[B3LYP-D4/C-PCM] aqueous oxidation of the Si-Si bond of Si(OSiH3)2(SiH3)-SiH3 (a cluster model of silicon under its native oxide) by H2O2, microsolvated by 3 additional H2O, c(etchant) = 1 mol/L, oxidation in multiple steps (remark: this method missed its lab check): free energy rise between the two structures that determine the ωB97M-V barrier (25 °C) = 96.5 kJ mol⁻¹
[a collision-limit estimate on r2SCAN-D4//PBE0-D3(BJ)] gas-phase reaction Ge(NMe2)4 → Ge(NMe2)3 + NMe2 (remark: not checked against measurements): upper bound on log10(k∞/s⁻¹) at 200 °C = -7.4, upper bound on log10(k∞/s⁻¹) at 300 °C = -2.5, upper bound on log10(k∞/s⁻¹) at 400 °C = 1.0
[rev-vdW-DF2] an adlayer of CH2CHCHCH2 on Ru(10-11), 0.93 nm² cell: work function at an adsorbate density of 4.3 nm⁻² = 3.86 eV, average net Bader charge on each adsorbate at 4.3 nm^-2 = -0.49 e
[rev-vdW-DF2] C2H4 adsorbed on Mo(110), with half a layer of O in threefold hollows (2×1), coverage 0.89 per nm², intact (remark: a bond of the surface opens): min. d(C–Mo), adsorbate C to surface Mo = 2.21 Å
[DFT-LDA] anatase TiO2 with 1 La for Ti and 1 V for Ti in 8 formula units, lowest arrangement found, stress-free, space group Cm, the ideal anatase cell's axes a ≤ b, single domain at 0 K and fixed strain (remark: the same calculation in r2SCAN+rVV10 missed its lab check; functionals disagree over twofold along one direction; functionals give different space groups; the cell is polar, so this may be a frozen ferroelectric's response): min. principal dielectric constant (static) = 21.4, intermediate principal value of the static permittivity tensor = 43.3, highest principal value of the static permittivity tensor = 66.4
[DD-PBE0 on HSE06 geometries] α-aluminum(III) oxide, interstitial H atom, charge state 0, total spin 1/2, approximate point group S6 (remark: this charge is never the stable one): combined contribution of all aluminum atoms to the net spin magnetisation = 0.01 electrons, combined contribution of all hydrogen atoms to the net spin magnetisation = 0.67 electrons, combined contribution of all oxygen atoms to the net spin magnetisation = 0.32 electrons
[rev-vdW-DF2//r2SCAN+rVV10] Nb(110) with 3.3 F per nm² on its terrace, etch step *NbF4 + *F → NbF5(g) (the Nb is an adatom, and takes F from the terrace), 1.23 nm² cell (remark: not checked against measurements): reaction energy with the separated products as the final state = 3.38 eV, reaction energy excluding product desorption = 0.73 eV, desorption energy of the volatile product = 2.65 eV
[PBEsol + Landauer transport] (10-11)[1-210] symmetric tilt grain boundary in AlB2-type TiB2 (remark: the same calculation in r2SCAN missed its lab check on pure metals' clean boundaries): areal resistance = 1.81 fΩ m², mean electron reflection probability = 37.1 %, Landauer conductance divided by cross-sectional area = 0.2055 ×10¹⁵ S/m²
[rev-vdW-DF2] SiH4 adsorbed on Si-terminated CoSi2(111) with 16.1 × 10¹⁴ atoms/cm² of predeposited Si, supercell area of 1.12 nm²: q_Bader(ads) = -0.03 e, adsorption-induced work function shift Δφ = -0.05 eV, highest-frequency harmonic mode of the adsorbate = 2172 cm⁻¹
[optB88-vdW on rev-vdW-DF2 geometries] clean (-111) surface of monoclinic HfO2, ordered monolayer of the carboxylic acid C11H5F17O2 (R-COOH → RCOO* + H*, R = 1H,1H,2H,2H-perfluorodecyl, H* on a surface anion) (remark: not checked against measurements; a small difference, which magnifies errors): ΔE_rxn per additional molecule for a coverage change from 2.29 to 3.44 nm⁻² (exothermic if negative) = -3.2 eV
[HSE06 (partly with r2SCAN force constants) + T-matrix and Boltzmann transport] β-carborundum, Ta incorporated on the C sublattice, 1E20 defects/cm3 of charge +1, Ta relaxes away from the ideal site, no phonon scattering by carriers, single-mode RTA, 300 K (remark: the same calculation in r2SCAN missed its lab check on dopants that give free carriers; the defect's scattering is probably a little low; may not be converged in the phonon mesh; from a small supercell, whose images affect the defect strongly): phonon frequency at 50% cumulative lattice thermal conductivity = 1.9 THz, phonon mean free path (MFP) at which cumulative κ reaches 50% of the total = 880 nm
[ωB97X-D3(BJ)] gaseous In(OMe)3, name: trimethoxoindium: indium–oxygen distance (centre to ligand) = 1.967 Å, O–In–O valence angle = 120 deg
[r2SCAN meta-GGA] amorphous In-Ga-O with In:Ga = 1:1, Ga atom (bonded to 4 O; 2.98 Å from the defect) at interstitial H (charge -1; as a hydroxyl; nearest metals In at 2.4 Å, Ga at 2.5 Å, In at 2.5 Å, In at 2.7 Å and Ga at 3.0 Å) (remark: not checked against measurements; a learned potential made the glass; metals trap two of the electrons, and in HSE06 such forms are almost never as stable as charge +1; includes a lasting rearrangement of the glass; without the cell's charged background, about 0.2 eV higher per unit of positive charge; with the core hole its sign may differ): initial-state gallium 1s core-electron binding energy minus its mean value in the film without defects = -0.03 eV, initial-state ΔBE(Ga 1s) vs. the same atom without the defect = -0.11 eV
[LDA on r2SCAN+rVV10 geometries] free-standing (101)-oriented anatase TiO2 film (I41/amd, 4 cation layers thick), 2×1 in-plane cell, uptake of 1 NH3 per face per 39 Å² (remark: not checked against measurements; sensitive to the arrangement of H): absolute difference in E_vac between the top and bottom surfaces = 0.03 eV
[r2SCAN ΔSCF on r2SCAN+rVV10 geometries] bare NiSi(010), in the setting Pnma, whose b is the shortest axis, surface Si atom (bonded to 4 Ni and Si, and to Ru of the adsorbate; 0.1 Å above the adsorbate-free surface's top heavy atom) beside reacted RuCp2 (rearranged), coverage 0.89 per nm² (remark: its lab check passed, but had no case like this; the thin slab distorts; the surface is metastable, as it has a lower form; other products may be lower): Si 2p3/2 binding energy (referenced to the Fermi level, calibrated to one measured line) = 99.48 eV, ΔBE(Si 2p3/2) vs. the substrate peak = -0.08 eV, Si 2p3/2 CLS in the initial-state approximation, relative to the substrate peak = 0.07 eV, Si 2p3/2 XPS shift due to final-state effects, measured from the substrate's own peak = -0.15 eV
[optB88-vdW//rev-vdW-DF2] Mo(NH3)Cl5* dissociation to MoCl5* + NH3* on β-Mo2N(001) (Mo/N termination) (remark: this method puts whole depositions too far uphill; the program warned about an electronic state): energy of reaction with all species adsorbed separately = -1.79 eV
[HSE06 on r2SCAN geometries] amorphous phase of In-Ga-Zn-O with 1:1:2 cation stoichiometry, In atom (bonded to 5 O; 2.65 Å from the defect) at interstitial H (charge +1; as a hydroxyl; nearest metals In at 2.5 Å, In at 2.6 Å, Zn at 2.7 Å, In at 2.8 Å and Zn at 2.8 Å) (remark: such values missed their lab check, which had only other elements; a learned potential made the glass): ¹¹⁵In C_Q = -357 MHz
[optB88-vdW//rev-vdW-DF2] reaction Rh(CH2CHCHCH2)Cp(g) + 1/2 CH3CH(CH3)OH(g) → Rh(s) + CpH(g) + 1/2 CH3C(CH2)OH(g) + CH2CHCHCH2(g) (remark: this method missed its lab check, putting depositions too far uphill): E_elec(products) − E_elec(reactants) = 0.37 eV, Δ_rG at 200 °C, p_i = 1 bar for every gas = -0.59 eV, Δ_rG at 300 °C, p_i = 1 bar for every gas = -0.77 eV, Δ_rG at 400 °C, p_i = 1 bar for every gas = -0.95 eV
[LAK on r2SCAN geometries] amorphous InGaZnO4 (a-InGaZnO4), Zn atom (bonded to 4 O; 3.64 Å from the defect) at an O vacancy holding two H (charge 0; as two H on metals; the missing O was bonded to 2 In, 1 Ga and 1 Zn; nearest metals Ga at 2.1 Å, In at 2.2 Å, Zn at 2.3 Å, In at 2.5 Å and Zn at 3.2 Å) (remark: such values missed their lab check; a learned potential made the glass): ⁶⁷Zn NMR quadrupolar coupling parameter C_Q = -21.8 MHz
[r2SCAN + transition-state theory with r2SCAN vibrations] Al2Lu (Fd-3m, #227), Al monovacancy (remark: this method missed its lab check on diffusion in compounds): log10(D_defect / cm² s⁻¹) at 300 °C = -9.5
[ωB97X-D3(BJ)] the product complex of the gas-phase silylation Hf(N(CH3)2)4 + SiH4 → Hf(N(CH3)2)3(SiH3) + HN(CH3)2, singlet: Hf–N distance (bond broken in the reaction) = 2.48 Å, Hf–N Mayer BO (bond cleaved in the reaction) = 0.30, H–Si distance (bond broken in the reaction) = 3.16 Å, H–Si Mayer BO (bond cleaved in the reaction) = 0.00, Hf-Si bond distance (bond that forms during the reaction) = 2.76 Å, Mayer bond order (MBO) of the Hf–Si bond created during the reaction = 0.88
[rev-vdW-DF2] Ir adatom on bare MgO(100) (remark: the same calculation in r2SCAN+rVV10 missed its lab check on barriers; assumes that the spin changes freely along the path): hopping barrier along the easiest diffusion direction = 0.810 eV
[r2SCAN+rVV10] (101) surface of α-cristobalite SiO2 with a single-silanol density of 4.9 nm⁻², etch step (*O)3Zr(OH) + HCl(g) → (*O)3ZrCl + H2O(g) (HCl replacing OH; Zr in place of the reacting Si atom), cell area 1.63 nm² (remark: the saddle covers only a later part of the step; the saddle may be that of another motion; so low a frequency is only rough): transition-state imaginary frequency ν‡ (lower limit) = 169 cm⁻¹
[ωB97M(2) with measured sublimation enthalpies and rev-vdW-DF2's formation energy of the solid] reaction Ni(dmap)2(g) + 2/3 Si3H8(g) → NiSi2(s) + CH3N(CH3)CH2C(CH3)O(g) + CH3CHCH2(g) + CH3NCH2(g) + 8/3 H2(g) + H2O(g), dmap: 1-dimethylamino-2-propoxide (remark: the same calculation in ωB97M-V missed its lab check): enthalpy of reaction at 298 K = 0.47 eV